DFT results

Within WC, the (11-20) surface of wurtzite GaP [P63mc] (5.8 Å film) is found to have an EA of 4.52 eV. Experimentally, GaP (F-43m) has an electron affinity of 4 eV (300 K).